PbMgF6 in R-3 was studied in r2SCAN+rVV10, where its magnetization M equals 0.00 μB/atom. CaPbCl6 in No. 148 was studied in r2SCAN+rVV10, where its magnetization M equals 0.00 μB/atom. Within r2SCAN meta-GGA, PaPt6B2 in No. 166 (remark: the magnetic order is undecided) is found to have a magnetization M of 0.10 μB/atom. Within r2SCAN meta-GGA, Rh3CuSn2 in No. 164 is found to have a magnetization M of 0.00 μB/atom.